rev-vdW-DF2 gives scission of CH2C* into CHC* and H* on the (100) face of the δ phase of Ni2Si terminated by Ni (axes b < a < c) (remark: not checked against measurements) a reaction energy for separately adsorbed reactants and products of 0.62 eV.
r²SCAN+rVV10//rev-vdW-DF2 gives splitting of HCOOH* into co-products HCO* and OH* on the (10-15) face of ruthenium (remark: not checked against measurements) a reaction energy for separately adsorbed reactants and products of -1.16 eV.
r²SCAN+rVV10//rev-vdW-DF2 predicts that the surface step C2H5* + O* → CH3CH* + OH* on the (0001) face of cobalt (remark: not checked against measurements) has a reaction energy for separately adsorbed reactants and products of 0.25 eV.
ωB97M-V//r²SCAN+rVV10 gives the reaction O-H* + (O)2GaMe* → (O)3Ga* + CH4 (later ligand exchange; following O-H* + GaMe3 → O-GaMe2* + CH4 and then O-H* + O-GaMe2* → (O)2GaMe* + CH4; the grafted Ga is bonded to two O and two OH of the surface) on hydroxylated β-Ga2O3(010) with 5.8 terminal and 5.8 bridging OH/nm² (lateral cell area of 1.37 nm²) (remark: not checked against measurements) a reaction energy to the separated products of 0.66 eV, a reaction energy with products still adsorbed of 0.41 eV and a desorption energy of the gas-phase product of 0.25 eV.
optB88-vdW//rev-vdW-DF2 gives the formation of Mo(PF3)5* and PF3* from Mo(PF3)6* on (10-11)-oriented hexagonal MoSi2 with a terminating Si layer (remark: this method puts whole depositions too far uphill) a reaction energy for separately adsorbed reactants and products of -0.58 eV.
RPBE//rev-vdW-DF2 predicts that the reaction chain-C6* → CCCCC* + C* on Ru/Si-terminated CsCl-type RuSi(110) (chain-C6: a chain of bare carbon atoms) (remark: not checked against measurements) has a reaction energy for separately adsorbed reactants and products of 0.83 eV.
rev-vdW-DF2 predicts that the surface step Ir(CH2CHCH2)2* + O* → Ir(CH2CHCH2)* + CH2CH(CH2)O* on the (211) face of iridium (remark: this method puts whole depositions too far uphill) has a reaction energy for separately adsorbed reactants and products of 0.76 eV.
rev-vdW-DF2 predicts that CH3C(O)CHC(O)O* → CH3C(O)CHCO* + O* on Cu(111) (remark: not checked against measurements) has a reaction energy for separately adsorbed reactants and products of 0.88 eV.
optB88-vdW//rev-vdW-DF2 gives the reaction Mo(PhEt)* + O* → Mo* + cyclo[C(CH2CH3)CHCH(O)CHCHCH]* on Mo(111) (PhEt: ethylbenzene) (remark: this method puts whole depositions too far uphill) a reaction energy for separately adsorbed reactants and products of 1.71 eV.
RPBE//rev-vdW-DF2 predicts that the reaction Al(N(CH3)2)(Cp)* → Al(Cp)* + N(CH3)2* on Al-terminated γ-TiAl(110) (remark: this method puts whole depositions too far uphill) has a reaction energy for separately adsorbed reactants and products of 0.09 eV.
rev-vdW-DF2 gives dissociation of adsorbed SiC into C* and Si* on Rh(111) (remark: not checked against measurements) a reaction energy for separately adsorbed reactants and products of -0.47 eV.
optB88-vdW//r²SCAN+rVV10 gives the reaction Si-H* + Ru(EtCp)2 → Si-Ru(EtCp)* + EtCpH (Ru(EtCp)2 = bis(ethylcyclopentadienyl)ruthenium) on 4H-SiC(0001), with one H on each top Si atom (0.98 nm² cell) (remark: not checked against measurements; on the hexagonally stacked one of this polytype's two terraces; the gaseous product is hardly bound there) an energy of the adsorbed products relative to the separated reactants of 2.30 eV.
HSE06-D3(BJ)//r²SCAN+rVV10 gives the reaction Cl* + H* → HCl(g) (recombinative desorption) at neighbouring atoms of two dimers in one row (Ge-Cl and Ge-H) on otherwise clean Si0.75Ge0.25(001)-(2×1) coherently strained to Si (−1.0% strain) (lateral cell area of 2.36 nm²) (remark: not checked against measurements; one random arrangement of the alloy) a reaction energy to the separated products of 1.68 eV, a reaction energy with products still adsorbed of 1.21 eV and a desorption energy of the gas-phase product of 0.47 eV.
r²SCAN+rVV10 predicts that the reaction O-H* + MoO2Cl2 → O-MoO2Cl* + HCl at a full inhibitor layer of bis(dimethylamino)dimethylsilane (bound by SiMe2(NMe2)2 + 2 H* → SiC4H13N* + C2H7N; 2.0 per nm²), less one molecule per cell, on amorphous WO3 with 4.1 OH per nm² (a model of tungsten's native oxide) (1.46 nm² cell) (remark: not checked against measurements; one patch of a glass that a learned potential made) has an energy of the adsorbed products relative to the separated reactants of -1.06 eV and an E(separated products) − E(separated reactants) of -0.52 eV.
rev-vdW-DF2 predicts that the reaction C2H5* → CH3* + CH2* on Al-terminated RuAl(100) (remark: not checked against measurements) has a reaction energy for separately adsorbed reactants and products of 0.43 eV.
rev-vdW-DF2 predicts that the elementary step Al(C2H5)Br* + * → AlBr* + C2H5* on Al-terminated Al3Ta(110) (remark: this method puts whole depositions too far uphill; the surface itself rearranges) has a reaction energy for separately adsorbed reactants and products of 0.60 eV.